CsCl-type LiAg (space group Pm-3m) was studied in DFT-r2SCAN, where its ΔE<sub>f</sub> equals -0.16 eV atom⁻¹. LaTe3 (space group Cmcm) was studied in r2SCAN+D4, where its bulk modulus K equals 40 GPa. Within r2SCAN, from the Fermi surface, PtTi<sub>2</sub>N (space group No. 63) is found to have a mean intraband plasma frequency of 3.65 eV. GaCdAsS (space group No. 160) was studied in DFT-HSE06, where its maximum phonon frequency ω<sub>max</sub> at Γ (HSE06, no NAC) equals 314 1/cm, its band strength A of the most intense infrared absorption with the HSE06 hybrid functional equals 389 km/mol per formula unit, its volume-normalized sum of all IR mode intensities calculated with HSE06 equals 11.95 km/mol per Å³ and its HSE06 intensity of the strongest IR band as a share of the total IR intensity equals 34 %.